{"compound": "Ruddlesden-Popper Sr3Ti2O7", "system": "(001) film clamped to the lattice of SrMoO3, space group Fmm2, the ideal Ruddlesden-Popper cell's axes a ≤ b", "method": "PBEsol on r²SCAN+rVV10 geometries", "remark": "this method missed its lab check; functionals give different space groups", "electronic dielectric constant along a": 5.36, "ion-clamped dielectric constant along b": 5.36, "c-axis electronic dielectric constant": 5.25}
{"compound": "(111)-oriented SrTiO3/SrSnO3 perovskite superlattice", "system": "layers 3 and 1 cation planes thick, unstressed C2/m cell, pseudo-cubic axes ordered a ≤ b ≤ c", "method": "PBEsol on r²SCAN+rVV10 geometries", "remark": "this method missed its lab check", "electronic dielectric constant along a": 5.59, "ion-clamped dielectric constant along b": 5.59, "c-axis electronic dielectric constant": 5.59}
{"compound": "perovskite NdAlO3", "system": "stress-free, space group Pnma, pseudocubic axes a ≤ b ≤ c", "method": "DFT-PBEsol", "remark": "the same calculation in PBEsol on the r2SCAN+rVV10 structure missed its lab check; functionals give different space groups", "electronic dielectric constant along a": 4.47, "ion-clamped dielectric constant along b": 4.64, "c-axis electronic dielectric constant": 4.64}
{"compound": "anatase TiO2 with 2 In for Ti and 2 Cl for O in 8 formula units", "system": "lowest arrangement found, stress-free, space group Cm, the ideal anatase cell's axes a ≤ b", "method": "PBEsol on r²SCAN+rVV10 geometries", "remark": "this method missed its lab check; the anatase cell is probably only metastable", "electronic dielectric constant along a": 5.18, "ion-clamped dielectric constant along b": 4.66, "c-axis electronic dielectric constant": 5.02}
{"compound": "perovskite-phase SrTiO3 with Ca occupying 4 of the Sr sites in 8 formula units", "system": "one quasi-random cell, (001) film clamped to the lattice of SrVO3, space group Pm, pseudocubic axes a ≤ b", "method": "DFT-PBEsol", "remark": "the same calculation in PBEsol on the r2SCAN+rVV10 structure missed its lab check; for one orientation of the dopants", "electronic dielectric constant along a": 6.15, "ion-clamped dielectric constant along b": 6.19, "c-axis electronic dielectric constant": 5.66}
{"compound": "rutile TiO2 supercell (8 formula units) with 1 Si substituting for Ti", "system": "C2 phase under (001) epitaxial strain of +2%, referred to ideal rutile axes a ≤ b", "method": "DFT-PBEsol", "remark": "the same calculation in PBEsol on the r2SCAN+rVV10 structure missed its lab check", "electronic dielectric constant along a": 6.25, "ion-clamped dielectric constant along b": 6.25, "c-axis electronic dielectric constant": 7.87}
{"compound": "anatase cell of 12 TiO2 units in which aluminum replaces 4 of the titanium atoms and 2 oxygen atoms are missing", "system": "one special quasirandom structure, stress-free, space group P1, axes of the ideal anatase cell ordered a ≤ b", "method": "PBEsol on r²SCAN+rVV10 geometries", "remark": "this method missed its lab check", "electronic dielectric constant along a": 4.84, "ion-clamped dielectric constant along b": 4.52, "c-axis electronic dielectric constant": 4.82}
{"compound": "anatase TiO2 with 2 Ti replaced by Ge in a supercell of 8 formula units", "system": "single stress-free SQS cell, C2/m, axes as in undistorted anatase, a ≤ b", "method": "DFT-PBEsol", "remark": "the same calculation in PBEsol on the r2SCAN+rVV10 structure missed its lab check", "electronic dielectric constant along a": 6.05, "ion-clamped dielectric constant along b": 6.02, "c-axis electronic dielectric constant": 5.81}
{"compound": "perovskite SrTiO3 with 1 Zn for Sr in 8 formula units", "system": "stress-free, space group Amm2, pseudocubic axes a ≤ b ≤ c", "method": "DFT-PBEsol", "remark": "the same calculation in PBEsol on the r2SCAN+rVV10 structure missed its lab check", "electronic dielectric constant along a": 6.17, "ion-clamped dielectric constant along b": 5.75, "c-axis electronic dielectric constant": 5.75}
{"compound": "rutile-type TiO2 with 2 substitutional Bi on the Ti sublattice and 1 vacancy on the O sublattice per 16-formula-unit cell", "system": "most stable of the configurations tested, unstressed, monoclinic Cm, axes as in ideal rutile with a ≤ b", "method": "DFT (LDA)", "remark": "the same calculation in PBEsol on the r2SCAN+rVV10 structure missed its lab check; the rutile cell can't hold a distortion that may lower it", "electronic dielectric constant along a": 7.36, "ion-clamped dielectric constant along b": 7.36, "c-axis electronic dielectric constant": 8.52}
{"compound": "RP-type layered perovskite Sr3Ti2O7", "system": "stress-free I4/mmm structure, axes of the undistorted Ruddlesden-Popper cell, a ≤ b", "method": "DFT-PBEsol", "remark": "the same calculation in PBEsol on the r2SCAN+rVV10 structure missed its lab check", "electronic dielectric constant along a": 5.53, "ion-clamped dielectric constant along b": 5.53, "c-axis electronic dielectric constant": 5.26}
{"compound": "rutile-type TiO2 with 2 substitutional La on the Ti sublattice and 1 vacancy on the O sublattice per 8-formula-unit cell", "system": "space group P1, lowest-energy configuration sampled, fully relaxed at zero pressure, a ≤ b in the parent rutile frame", "method": "DFT (LDA)", "remark": "the same calculation in PBEsol on the r2SCAN+rVV10 structure missed its lab check; the rutile cell is probably only metastable; the rutile cell is partly reconstructed", "electronic dielectric constant along a": 5.01, "ion-clamped dielectric constant along b": 5.13, "c-axis electronic dielectric constant": 5.51}
{"compound": "rutile TiO2 with 2 Al for Ti and 1 O vacancy in 16 formula units", "system": "lowest arrangement found, (110) film at -1% biaxial strain, space group Fmm2, the ideal rutile cell's axes a ≤ b", "method": "PBEsol on r²SCAN+rVV10 geometries", "remark": "this method missed its lab check; the rutile cell can't hold a distortion that may lower it; for one orientation of the dopants", "electronic dielectric constant along a": 6.15, "ion-clamped dielectric constant along b": 6.15, "c-axis electronic dielectric constant": 7.56}
{"compound": "rutile-type TiO2 with 2 substitutional B on the Ti sublattice and 1 vacancy on the O sublattice per 16-formula-unit cell", "system": "space group P1, lowest-energy configuration sampled, fully relaxed at zero pressure, a ≤ b in the parent rutile frame", "method": "DFT-PBEsol", "remark": "the same calculation in PBEsol on the r2SCAN+rVV10 structure missed its lab check", "electronic dielectric constant along a": 6.35, "ion-clamped dielectric constant along b": 6.44, "c-axis electronic dielectric constant": 7.13}
{"compound": "perovskite-phase SrTiO3 with Zr occupying 1 of the Ti sites in 4 formula units", "system": "film orientation: (001), in-plane lattice: clamped to SrMoO3, space group: P1, axes: pseudocubic with a ≤ b", "method": "PBEsol on r²SCAN+rVV10 geometries", "remark": "this method missed its lab check; for one orientation of the dopants", "electronic dielectric constant along a": 5.55, "ion-clamped dielectric constant along b": 5.56, "c-axis electronic dielectric constant": 5.50}
{"compound": "rutile TiO2 supercell (16 formula units) with 1 Hf substituting for Ti", "system": "stress-free, space group Fmmm, the ideal rutile cell's axes a ≤ b", "method": "DFT (LDA)", "remark": "the same calculation in PBEsol on the r2SCAN+rVV10 structure missed its lab check", "electronic dielectric constant along a": 7.24, "ion-clamped dielectric constant along b": 7.24, "c-axis electronic dielectric constant": 8.57}
{"compound": "(111)-oriented SrTiO3/SrSnO3 perovskite superlattice", "system": "layers 1 and 1 cation planes thick, unstressed P21/c cell, pseudo-cubic axes ordered a ≤ b ≤ c", "method": "PBEsol on r²SCAN+rVV10 geometries", "remark": "this method missed its lab check", "electronic dielectric constant along a": 4.99, "ion-clamped dielectric constant along b": 5.01, "c-axis electronic dielectric constant": 5.01}
{"compound": "perovskite SrTiO3 with 1 Hf for Ti in 4 formula units", "system": "(110) film at 0% biaxial strain, space group P1, pseudocubic axes a ≤ b", "method": "DFT (LDA)", "remark": "the same calculation in PBEsol on the r2SCAN+rVV10 structure missed its lab check; for one orientation of the dopants", "electronic dielectric constant along a": 5.66, "ion-clamped dielectric constant along b": 5.66, "c-axis electronic dielectric constant": 5.62}
{"compound": "RP-type layered perovskite Sr5Ti4O13", "system": "(001) film clamped to the lattice of SrMoO3, space group Cmc21, the ideal Ruddlesden-Popper cell's axes a ≤ b", "method": "DFT-PBEsol", "remark": "the same calculation in PBEsol on the r2SCAN+rVV10 structure missed its lab check", "electronic dielectric constant along a": 5.53, "ion-clamped dielectric constant along b": 5.53, "c-axis electronic dielectric constant": 5.58}
{"compound": "(In + P)-doped rutile TiO2 (8-f.u. cell, Ti sites substituted with 1 In and 1 P)", "system": "most stable of the configurations tested, unstressed, monoclinic Cm, axes as in ideal rutile with a ≤ b", "method": "PBEsol on r²SCAN+rVV10 geometries", "remark": "this method missed its lab check", "electronic dielectric constant along a": 5.97, "ion-clamped dielectric constant along b": 5.97, "c-axis electronic dielectric constant": 7.31}
{"compound": "a (001) superlattice of rutile TiO2 and HfO2", "system": "1 and 3 cation planes in turn, stress-free, space group Cmmm, the ideal rutile cell's axes a ≤ b", "method": "DFT-PBEsol", "remark": "the same calculation in PBEsol on the r2SCAN+rVV10 structure missed its lab check", "electronic dielectric constant along a": 5.18, "ion-clamped dielectric constant along b": 5.18, "c-axis electronic dielectric constant": 5.86}
{"compound": "rutile-based superlattice of TiO2 and SnO2 layered parallel to the (100) plane", "system": "2 and 1 cation planes in turn, stress-free, space group Pnn2, the ideal rutile cell's axes", "method": "PBEsol on r²SCAN+rVV10 geometries", "remark": "this method missed its lab check; the rutile cell can't hold a distortion that may lower it", "electronic dielectric constant along a": 5.88, "ion-clamped dielectric constant along b": 6.03, "c-axis electronic dielectric constant": 7.06}
{"compound": "rutile-type TiO2 with 2 substitutional Sc on the Ti sublattice and 1 vacancy on the O sublattice per 8-formula-unit cell", "system": "most stable configuration found, (001)-oriented film, +2% in-plane biaxial strain, Imm2 symmetry, axes of the ideal rutile cell (a ≤ b)", "method": "DFT (LDA)", "remark": "the same calculation in PBEsol on the r2SCAN+rVV10 structure missed its lab check", "electronic dielectric constant along a": 5.73, "ion-clamped dielectric constant along b": 5.73, "c-axis electronic dielectric constant": 6.50}
{"compound": "rutile TiO2 supercell (8 formula units) with 1 Ge substituting for Ti", "system": "Cm phase, epitaxially strained in the (110) plane to match MoO2, ideal rutile parent axes ordered a ≤ b", "method": "DFT-PBEsol", "remark": "the same calculation in PBEsol on the r2SCAN+rVV10 structure missed its lab check; for one orientation of the dopants", "electronic dielectric constant along a": 6.06, "ion-clamped dielectric constant along b": 6.06, "c-axis electronic dielectric constant": 7.70}
{"compound": "CaTiO3 (perovskite, 8 f.u.) with 1 Sc-for-Ti and 1 Ta-for-Ti substitutions", "system": "lowest-energy configuration found, zero stress, space group P1, pseudocubic axes with a ≤ b ≤ c", "method": "DFT-PBEsol", "remark": "the same calculation in PBEsol on the r2SCAN+rVV10 structure missed its lab check", "electronic dielectric constant along a": 5.74, "ion-clamped dielectric constant along b": 5.76, "c-axis electronic dielectric constant": 5.69}
{"compound": "LaLuO3 crystallized in a perovskite lattice", "system": "SG Pnma, σ_ij = 0, pseudocubic a ≤ b ≤ c", "method": "DFT-PBEsol", "remark": "the same calculation in PBEsol on the r2SCAN+rVV10 structure missed its lab check", "electronic dielectric constant along a": 4.71, "ion-clamped dielectric constant along b": 4.71, "c-axis electronic dielectric constant": 4.50}
{"compound": "perovskite SrTiO3 with 2 Ga for Ti and 1 O vacancy in 4 formula units", "system": "lowest arrangement found, stress-free, space group Amm2, pseudocubic axes a ≤ b ≤ c", "method": "DFT (LDA)", "remark": "the same calculation in PBEsol on the r2SCAN+rVV10 structure missed its lab check; its symmetry isn't settled", "electronic dielectric constant along a": 4.77, "ion-clamped dielectric constant along b": 5.04, "c-axis electronic dielectric constant": 4.59}
{"compound": "(Y + F)-doped rutile TiO2 (8-f.u. cell, 1 Ti replaced with Y, 1 O replaced with F)", "system": "most stable of the configurations tested, unstressed, monoclinic Cm, axes as in ideal rutile with a ≤ b", "method": "DFT-PBEsol", "remark": "the same calculation in PBEsol on the r2SCAN+rVV10 structure missed its lab check", "electronic dielectric constant along a": 5.98, "ion-clamped dielectric constant along b": 5.98, "c-axis electronic dielectric constant": 6.80}
{"compound": "LaScO3 crystallized in a perovskite lattice", "system": "epitaxial (001) film, -1% in-plane biaxial strain, P21/m symmetry, axes a_pc ≤ b_pc", "method": "DFT (LDA)", "remark": "the same calculation in PBEsol on the r2SCAN+rVV10 structure missed its lab check", "electronic dielectric constant along a": 5.16, "ion-clamped dielectric constant along b": 5.01, "c-axis electronic dielectric constant": 5.16}
{"compound": "perovskite-type SrTiO3 in which tantalum replaces 1 of the titanium atoms and nitrogen replaces 1 of the oxygen atoms in 4 formula units", "system": "lowest-energy configuration found, zero stress, space group P4, pseudocubic axes with a ≤ b ≤ c", "method": "PBEsol on r²SCAN+rVV10 geometries", "remark": "this method missed its lab check", "electronic dielectric constant along a": 6.17, "ion-clamped dielectric constant along b": 6.17, "c-axis electronic dielectric constant": 6.76}
{"compound": "rutile polymorph of TiO2", "system": "(110) film at -2% biaxial strain, space group Imma, the ideal rutile cell's axes a ≤ b", "method": "DFT (LDA)", "remark": "the same calculation in PBEsol on the r2SCAN+rVV10 structure missed its lab check", "electronic dielectric constant along a": 7.20, "ion-clamped dielectric constant along b": 7.20, "c-axis electronic dielectric constant": 8.57}
{"compound": "NaTaO3 crystallized in a perovskite lattice", "system": "SG Pnma, σ_ij = 0, pseudocubic a ≤ b ≤ c", "method": "r²SCAN+rVV10", "remark": "not checked against measurements; from finite fields, so perhaps 2-3% low", "electronic dielectric constant along a": 4.74, "ion-clamped dielectric constant along b": 4.74, "c-axis electronic dielectric constant": 4.71}